Computed values

With r²SCAN, we obtain for SrPbHf2O6 in P4/mmm (remark: doubtful: it includes the strain energy of another functional's geometry) a ΔEf of -3.3 eV per atom. With PET-OMat-S (machine-learned potential), we obtain for RuCoAl2 in No. 123 an atomic volume of 13 Å³ per atom. Calculations on diamond cubic Si in Fd-3m with GGA-PBE yield a calculated minimum direct band gap of 2.645 eV. In the lab, it shows a smallest direct gap of 3.4 eV (298 K, at Γ). Calculations on Mo2Se3Te in No. 156 (+1.5% [0001] uniaxial strain, lateral dimensions fixed) with PBE+D3(BJ) yield a mean nearest-neighbor separation of 2.564 angstrom, a shortest bond length from Te to its first coordination sphere of 2.706 angstrom and a longest center-to-vertex distance in the Te coordination polyhedron of 2.706 angstrom.